DFT results

HfZn8Si7Sb16 (space group I-4), (102) surface | DFT-r2SCAN (remark: may be polar) | surface energy σ: 0.68 J/m2
monoclinic Ti2V3C4 (space group C2/m) | DFT-r2SCAN | theoretical density: 5.33 g/cm³ | E_hull (compound itself excluded from the hull): 43 meV atom⁻¹ | cohesive energy: 6.73 eV per atom | DOS at the Fermi level: 0.42 per eV per atom
triclinic Ca7AgNb8F48 (space group P-1) | DFT-r2SCAN | cell volume per atom: 18.8 Å^3/atom
Rb8Li8Mg7FeO16 (space group Cm) | DFT-HSE06 | calculated VBM–CBM gap: 2.66 eV
tetragonal HgBeS2 (space group I-42d) | DFT-r2SCAN | cell volume per atom: 19.2 Å^3/atom
Li3PaSe4 (space group P2/c), interstitial H | the study of a defect (r2SCAN, against HSE06's band edges) | mid-gap defect formation energy in the most favourable chemical-potential limit: 1.28 eV
cubic PtSnSi (space group F-43m) | DFT-r2SCAN | magnetic moment: 0.00 μB per atom
La3Al5O12 garnet, neutral O vacancy (V(O)), O-rich conditions | DFT-HSE06 | defect formation enthalpy ΔHf: 6.61 eV
ilmenite NaBiO3 (space group R-3) | DFT-HSE06 | calculated min. direct gap: 2.78 eV | bandgap calculated with spin–orbit coupling (SOC): 2.71 eV; vs expt.: band gap 2.62 eV
orthorhombic Ca2LaFe2GaO8 (space group Pmc2_1) | DFT-HSE06 | maximum local magnetic moment: 3.92 Bohr magnetons | saturation magnetization: 0.00 T | E(lowest non-FM order) − E(FM): -209 meV per magnetic atom
hexagonal Y2Ge (space group P-62m) | DFT-PBEsol | formation energy from the elements: -0.70 eV per atom
trigonal Mg4Nb2O9 (space group P-3c1) | DFT-r2SCAN | hole self-trapping energy: 0.827 eV | position of the hole polaron level relative to the valence band edge: 2.18 eV
Ca8Mg8(AsO4)7(PO4)F8 (space group C2), (201) surface | DFT-r2SCAN (remark: perhaps lowered by a distortion) | surface energy σ: 0.80 J/m2
Y6GaS5 (space group C2/m) | r2SCAN+rVV10 | bulk modulus B: 90 GPa
tetragonal Y7In3O2 (space group I4/mmm) | r2SCAN+rVV10 | theoretical density: 5.89 g/cm³ | cohesive energy: 5.11 eV per atom | DOS at the Fermi level: 0.428 per eV per atom
tetragonal Ag2MgGeS4 (space group I-4), (001) surface plane | DFT-r2SCAN | surface energy σ: 0.56 J/m2
monoclinic CuIn3 (space group P2_1/m) | DFT-r2SCAN | cell volume per atom: 21.6 Å^3/atom
monoclinic AgP2 (space group P2_1/c) | derived from HSE06, and from the study of doping limits (r2SCAN, against HSE06's band edges) | width of the Fermi-level window between the doping limits: 2.05 eV
Ca2CuAg (space group Amm2), (001) surface | RPBE | RPBE adsorption energy of H: -0.258 eV | DFT-RPBE CO adsorption energy: -0.79 eV | RPBE adsorption energy difference ΔE_H − ΔE_CO: 0.53 eV
Hf3Se2 (space group I4/mmm) | vdW-DF-cx | cell volume per atom: 20.5 Å^3/atom
tetragonal Nb32AsN24 (space group P4/mmm), non-spin-polarized | DFT-r2SCAN | formation energy from the elements: -1.08 eV per atom
Mg3Zr2O7 (space group I4/mmm) | DFT-r2SCAN | formation energy from the elements: -2.72 eV per atom
hexagonal PtZnGa (space group P6_3/mmc) | DFT-r2SCAN | magnetic moment: 0.00 μB per atom
hexagonal ScAuGe (space group P6_3mc) | r2SCAN+rVV10 | formation energy from the elements: -0.79 eV per atom